First-principles data

Calculations on an atomically thin sheet of vulcanite (CuTe) (number of layers: 2) with PBE+D3(BJ) yield a WF of 4.33 eV.
With DFT (PBE), we obtain for the RuMo(11-20) surface [P-6m2, hexagonal] (film thickness 6.9 Å) a WF of 4.13 eV.